{"formula": "rhombohedral LaAlO3", "case": "C diffusing interstitially, path: the lowest for long-range travel, charge -2", "xc": "DFT (r2SCAN)", "remark": "rough, as the host's stress is far from linear; a rival form or path lies close; not checked against measurements", "migration energy Em at ΔV/V0 = -1.5% (hydrostatic) [eV]": 2.197, "migration energy Em at ΔV/V0 = +1.5% (hydrostatic) [eV]": 2.028, "lowest migration barrier over all orientations with uniaxial stress along [100] giving +1% strain [eV]": 2.062}
{"formula": "wurtzite BeO", "case": "Cu diffusing interstitially, path: the lowest for long-range travel within one plane, charge 0", "xc": "DFT (r2SCAN)", "remark": "a rival form or path lies close; the supercell may bias an open shell's anisotropy; not checked against measurements", "migration energy Em at ΔV/V0 = -1.5% (hydrostatic) [eV]": 0.733, "migration energy Em at ΔV/V0 = +1.5% (hydrostatic) [eV]": 0.688, "migration energy at -2% biaxial strain in the (001) plane [eV]": 0.643, "migration energy at +2% biaxial strain in the (001) plane [eV]": 0.773, "lowest migration barrier over all orientations with uniaxial stress along [100] giving -1% strain [eV]": 0.702, "lowest migration barrier over all orientations with uniaxial stress along [100] giving +1% strain [eV]": 0.729}